With r²SCAN, we obtain for SrRuRh2Ga4 (R-3m) a volume of 17.7 Å³ per atom.